tetragonal intermetallic Lu3Co2Zn (space group P4/mmm, No. 123); r2SCAN meta-GGA; density of states within about 0.2 eV of the Fermi level: 0.552 states/eV per atom; spin polarisation near the Fermi level: 14.88 %; shear modulus (Hill average): 50.65 GPa; Young's modulus (Hill average): 125.9 GPa; elastic constant C11: 154.7 GPa; elastic constant C12: 43.43 GPa
hexagonal scandium palladium germanide ScPd6Ge2 (space group P-62m, No. 189), lattice fixed to that of ScPd6Sn2; HSE06 hybrid DFT; density of states within about 0.2 eV of the Fermi level: 0.204 states/eV per atom
tetragonal intermetallic Zr4PtCu (space group I422, No. 97), +1% equibiaxial strain in (100); WC; density of states within about 0.2 eV of the Fermi level: 1.133 states/eV per atom
cubic intermetallic HfFe4Zr (space group F-43m, No. 216), lattice fixed to that of HfFe4Pd; HSE06 hybrid DFT; density of states within about 0.2 eV of the Fermi level: 0.322 states/eV per atom; spin polarisation near the Fermi level: 40.76 %; largest spin moment on one atom: 2.836 μB
hexagonal intermetallic CeZnCd (space group P-62m, No. 189); PBEsol+SOC; density of states within about 0.2 eV of the Fermi level: 3.064 states/eV per atom; largest spin moment on one atom: 0.416 μB; largest orbital moment on one atom, in size: 0.464 μB
MnB2 (space group P6/mmm), on the lattice of NbB2; DFT (PBEsol); density of states within about 0.2 eV of the Fermi level: 0.543 states/eV per atom; mean Fermi velocity: 2.936 10⁵ m/s; spin polarisation near the Fermi level: 38.52 %; shear modulus (Hill average): 55.80 GPa; Young's modulus (Hill average): 119.5 GPa; elastic constant C11: 306.4 GPa
orthorhombic yttrium scandium gallium oxide Y5ScGa2O2 (space group Amm2, No. 38), [010]–[100] shear strain: +1.5%; HSE06 hybrid DFT; density of states within about 0.2 eV of the Fermi level: 0.543 states/eV per atom
tetragonal intermetallic RuNi8 (space group I4/mmm, No. 139); r2SCAN meta-GGA; density of states within about 0.2 eV of the Fermi level: 0.893 states/eV per atom; spin polarisation near the Fermi level: -53.99 %; largest spin moment on one atom: 1.578 μB